We ran r2SCAN+rVV10 on the reaction SiH4(g) → SiH3* + H* (dissociative adsorption; SiH3 goes to the As atom and H to the Ga atom) at two top atoms that surface each other across a trough (bare Ga and bare As) on bare GaAs(110) surface (1.35 nm² cell) and found that its Bader charge of the reacting Ga atom at the transition state is 0.82 e, its Bader charge of the reacting As atom at the transition state is -0.92 e, its Bader charge of the reacting Si atom at the transition state is 2.53 e and its Bader charge of the reacting H atom at the transition state is -0.45 e.

We ran r2SCAN+rVV10 on the etch step CH3F(g) → CH3 (on 1 N) + F (on 1 Ga) (CH3F breaking its C-F bond) on bare GaN(10-10) (0.99 nm² cell) (remark: charges from the smooth valence density) and found that its Bader charge of the reacting Ga atom at the transition state is 1.71 e, its Bader charge of the reacting N atom at the transition state is -1.48 e, its Bader charge of the reacting C atom at the transition state is 0.00 e and its Bader charge of the reacting F atom at the transition state is -0.68 e.